A Cd atom occupying a Ga lattice site in zinc-blende GaP [#216] (charge -1, atom: P with 3 Ga at 2.32 Å and 1 Cd at 2.49 Å, 2.5 Å from the defect) was studied in PBEsol ΔSCF on r²SCAN geometries (remark: such values missed their lab check, which had only other elements; one k-point can split like atoms by about 0.3 eV), where its P 2p core-level shift (CLS) referenced to the ideal bulk crystal equals -0.65 eV.
Within PBEsol ΔSCF on r²SCAN geometries, an Au atom occupying an In lattice site in cubic InP [#216] (charge -2, atom: P with 1 Au at 2.42 Å and 3 In at 2.52 Å, 2.4 Å from the defect) (remark: such values missed their lab check, which had only other elements; one k-point can split like atoms by about 0.3 eV) is found to have a P 2p core-level shift (CLS) referenced to the ideal bulk crystal of -0.59 eV.